Computed values

r2SCAN+rVV10 predicts that As4 Ba3 Na4 in Immm has a CBM effective mass of 0.47 m₀. r2SCAN gives Al1 Co6 Ti5 in Immm a Js of 0.36 T and a spin polarisation at the Fermi level of 80 %.